First-principles data

interstitial oxygen at the Σ = 5 (310)[001] symmetrical tilt grain boundary in fluorite-type CoSi$_2$, A = 0.89 nm² per solute; r²SCAN (remark: not checked against measurements; on the faces it's nearly two separate defects; the fracture surfaces are metastable; the host has moments that may be an artifact); free-surface minus interface segregation energy per solute atom (Rice-Wang, negative = embrittling), with the most stable site on either fracture surface -1.73 eV; change in the Griffith work of interfacial separation due to the solute (most stable site on either fracture surface) -0.31 J/m2; E(solute at its most stable site on either fracture surface) − E(solute on an interstitial site in bulk CoSi$_2$) -3.23 eV